Simulation summary

Co3MnPt4 [Pmma, #51]
functional: DFT (r2SCAN)
ρ × λ (worst axis): 14.3 ×10⁻¹⁶ Ω m²
transport spin polarisation: 55 %

As16Ca11Si9 [P1, #1]
functional: DFT (r2SCAN)
cell volume per atom: 23.6 Å³/atom

FePtRuV [Pmmm, #47]
functional: DFT (r2SCAN)
logarithmic volume derivative of the magnetic moment: 1.90
bulk modulus of elasticity: 208 GPa

AcAg2Cs3F9 [P-3m1, #164]
functional: DFT (r2SCAN)
cell volume per atom: 20.4 Å³/atom